First-principles data

Q: What does DFT (r2SCAN) give for migration of the H interstitial in cubic C1 Ti1 (Fm-3m, No. 225) (at the highest-energy saddle point for 3D diffusion, H coordinated by 4 C and 4 Ti) (remark: rough, from a coarse k-mesh)?
A: The relaxation volume is 1.2 Å³.